Formula & Space group & Functional & Result \\
\hline
Sc$_4$RhPd$_3$ & P4/mmm, no. 123 & DFT (r2SCAN) & mean Bader atomic volume of scandium 10.7 Å3; mean Bader atomic volume of rhodium 24.2 Å3; mean Bader atomic volume of palladium 24.4 Å3 \\
Ba$_2$YInS$_5$ & Cmc2$_1$, no. 36 & r2SCAN+rVV10 & mean Bader atomic volume of barium 25.9 Å3; mean Bader atomic volume of yttrium 14.7 Å3; mean Bader atomic volume of indium 18.0 Å3; mean Bader atomic volume of sulfur 30.8 Å3 \\
Ag5Ge2Te7 & C2 & r2SCAN+rVV10 & mean Bader atomic volume of silver 24.8 Å3; mean Bader atomic volume of germanium 21.1 Å3; mean Bader atomic volume of tellurium 37.3 Å3 \\
SrZnPuO$_5$ & C2/c, no. 15 & r2SCAN+U & mean Bader atomic volume of strontium 18.0 Å3; mean Bader atomic volume of zinc 11.5 Å3; mean Bader atomic volume of plutonium 13.8 Å3; mean Bader atomic volume of oxygen 15.7 Å3 \\